[RPBE] atomic O adsorbed on bare Ir(111), coverage 0.98 per nm²: shortest interfacial O-Ir bond, adsorbate O to substrate Ir = 2.06 Å